1. SiH4* → SiH3* + H* on Cu(111): harmonic transition-state theory on rev-vdW-DF2 (remark: this method missed its lab check on barriers) log10 of the forward rate constant in s⁻¹ (200 °C) 13.0, log10 of the forward rate constant in s⁻¹ (300 °C) 13.1, log10 of the forward rate constant in s⁻¹ (400 °C) 13.1, log10 of the backward rate constant in s⁻¹ (300 °C, per site at unit coverages) 8.8, log10 of the reaction probability per collision from the gas (300 °C) -0.2
2. NH2NH* → NH2* + NH* on Mo(110): harmonic transition-state theory on r²SCAN+rVV10//rev-vdW-DF2 (remark: the same calculation in rev-vdW-DF2 missed its lab check on barriers) log10 of the forward rate constant in s⁻¹ (200 °C) 8.9, log10 of the forward rate constant in s⁻¹ (300 °C) 9.8, log10 of the forward rate constant in s⁻¹ (400 °C) 10.4, log10 of the backward rate constant in s⁻¹ (300 °C, per site at unit coverages) -13.2
3. CH2CHCHCH2O* → CH2CHCHCHO* + H* on Rh(111): harmonic transition-state theory on rev-vdW-DF2 (remark: this method missed its lab check on barriers) log10 of the forward rate constant in s⁻¹ (200 °C) 12.1, log10 of the forward rate constant in s⁻¹ (300 °C) 12.3, log10 of the forward rate constant in s⁻¹ (400 °C) 12.5, log10 of the backward rate constant in s⁻¹ (300 °C, per site at unit coverages) 6.0
4. N2* → 2 N* on Ni/Si-terminated NiSi(111): harmonic transition-state theory on RPBE//rev-vdW-DF2 (remark: the reactant is unbound in this method, so this means little) log10 of the forward rate constant in s⁻¹ (200 °C) 2.7, log10 of the forward rate constant in s⁻¹ (300 °C) 4.5, log10 of the forward rate constant in s⁻¹ (400 °C) 5.9
5. reaction Ru(cymene)(chd)* + O* → Ru(cyclo[C(C(CH3)2)CHCHC(CH3)CHCH])(chd)* + OH* on Ru(10-11), chd: 1,3-cyclohexadiene, cymene: p-cymene: harmonic transition-state theory on RPBE//rev-vdW-DF2 log10 of the forward rate constant in s⁻¹ (200 °C, per site at unit coverages) -2.9, log10 of the forward rate constant in s⁻¹ (300 °C, per site at unit coverages) -0.2, log10 of the forward rate constant in s⁻¹ (400 °C, per site at unit coverages) 1.7, log10 of the backward rate constant in s⁻¹ (300 °C, per site at unit coverages) -10.3
6. reaction Ir(acac)(CO)* → Ir(acac)* + CO* on Ir(111), acac: acetylacetonate: harmonic transition-state theory on optB88-vdW//rev-vdW-DF2 (remark: the same calculation in rev-vdW-DF2 missed its lab check on barriers) log10 of the forward rate constant in s⁻¹ (200 °C) 8.5, log10 of the forward rate constant in s⁻¹ (300 °C) 9.1, log10 of the forward rate constant in s⁻¹ (400 °C) 9.5, log10 of the backward rate constant in s⁻¹ (300 °C, per site at unit coverages) 10.3
7. reaction TiCp(NH)Cl3* → TiCp(NH)Cl2* + Cl* on N/Ti-terminated TiN(100): harmonic transition-state theory on RPBE//rev-vdW-DF2 log10 of the forward rate constant in s⁻¹ (200 °C) 9.8, log10 of the forward rate constant in s⁻¹ (300 °C) 10.4, log10 of the forward rate constant in s⁻¹ (400 °C) 10.8, log10 of the backward rate constant in s⁻¹ (300 °C, per site at unit coverages) 6.8
8. the reaction Al(iPr-amd)Cl* → AlCl* + iPr-amd* on Al/Co-terminated CoAl(110), iPr-amd: N,N'-diisopropylacetamidinate: harmonic transition-state theory on optB88-vdW//rev-vdW-DF2 (remark: the same calculation in rev-vdW-DF2 missed its lab check on barriers; the program warned about an electronic state) log10 of the forward rate constant in s⁻¹ (200 °C) 2.9, log10 of the forward rate constant in s⁻¹ (300 °C) 4.3, log10 of the forward rate constant in s⁻¹ (400 °C) 5.3